DFT results

According to HSE, rhombohedral GaBAs2 (space group R3m) (5 GPa) has a volume of 17.2 Å³ per atom.
At the HSE level, monoclinic In2ScAg3Se6 (space group C2/m) shows a volume of 27.7 Å³ per atom.